{"formula": "S substituting for Si at the coincidence interface of Si-terminated NiSi2(111) with Ti-terminated TiN(111)", "case": "one solute atom per 0.88 nm², matched at 7:12 surface cells, rotated by 10.9°, TiN strained by -2.8% and -2.8%", "xc": "DFT-r2SCAN", "remark": "not checked against measurements; an idealized interface, with no sites tried inside the TiN; the conductor would break within itself first", "E_seg^FS, substitutional solute from bulk NiSi2 to the NiSi2 fracture surface (negative = bound) [eV]": -1.60}